Simulation summary

Within HSE06 on r2SCAN geometries, an In atom (bonded to 5 O; 3.03 Å from the defect) at interstitial H (charge -1; as H on metal; nearest metals Zn at 1.7 Å, Ga at 1.9 Å, In at 3.0 Å, In at 3.3 Å and Zn at 3.4 Å) in amorphous form of InGaZnO4 (remark: such values missed their lab check, which had only other elements; a learned potential made the glass; usually not the lowest form at this charge) is found to have a ¹¹⁵In NQCC (C_Q) of 222 MHz.

Within HSE06 on r2SCAN geometries, an In atom (bonded to 5 O at 2.09 to 2.29 Å) in amorphous phase of In-Ga-Zn-O with 4:2:3 cation stoichiometry (pristine, quenched model 1) (remark: such values missed their lab check, which had only other elements; a learned potential made the glass; the sign means little, as η is near 1) is found to have a ¹¹⁵In NQCC (C_Q) of 81 MHz.

Within LAK on r2SCAN geometries, an In atom (bonded to 6 O; 2.71 Å from the defect) at interstitial H (charge -1; as a hydroxyl; nearest metals Zn at 2.2 Å, In at 2.5 Å, In at 2.7 Å, Ga at 3.3 Å and Ga at 3.3 Å) in amorphous phase of In-Ga-Zn-O with 3:1:2 cation stoichiometry (remark: such values missed their lab check, which had only other elements; a learned potential made the glass; the structure isn't a minimum in HSE06; it may ionize in a larger cell; metals trap two of the electrons, and in HSE06 such forms are almost never as stable as charge +1; includes a lasting rearrangement of the glass) is found to have a ¹¹⁵In NQCC (C_Q) of -210 MHz.

An In atom (bonded to 6 O at 2.10 to 2.37 Å) in amorphous phase of In-Ga-Zn-O with 2:1:1 cation stoichiometry (pristine, quenched model 5) was studied in HSE06 on r2SCAN geometries (remark: such values missed their lab check, which had only other elements; a learned potential made the glass), where its ¹¹⁵In NQCC (C_Q) equals -238 MHz.

An In atom (with a share of the trapped electrons; neighbours O at 2.18, 2.19, 2.20 and 2.23 Å; nearest metal In at 2.86 Å; 1.82 Å from the defect) at an O vacancy (charge 0; the missing O was bonded to 3 In; nearest metals In at 1.8 Å, In at 1.8 Å, In at 2.5 Å, In at 3.4 Å and In at 3.7 Å) in amorphous form of In2O3 was studied in HSE06 on r2SCAN geometries (remark: such values missed their lab check, which had only other elements; a learned potential made the glass), where its ¹¹⁵In NQCC (C_Q) equals 148 MHz and its η (EFG) equals 0.77.

Within LAK on r2SCAN geometries, an In atom (bonded to 4 O; to 5 O without the defect; 2.52 Å from the defect) at an O vacancy (charge 0; the missing O was bonded to 3 In; nearest metals In at 1.9 Å, In at 2.5 Å, In at 2.5 Å, In at 3.1 Å and In at 3.3 Å) in non-crystalline In-Zn oxide of metal composition In:Zn = 5:1 (remark: such values missed their lab check, which had only other elements; a learned potential made the glass; it may ionize in a larger cell) is found to have a ¹¹⁵In NQCC (C_Q) of 608 MHz.

Within LAK on r2SCAN geometries, an In atom (bonded to 5 O; 3.02 Å from the defect) at interstitial H (charge +1; as a hydroxyl; nearest metals In at 2.7 Å, In at 2.7 Å, In at 2.8 Å, In at 2.8 Å and In at 2.9 Å) in amorphous phase of In-Ga-Zn-O with 10:1:1 cation stoichiometry (remark: such values missed their lab check, which had only other elements; a learned potential made the glass) is found to have a ¹¹⁵In NQCC (C_Q) of -101 MHz.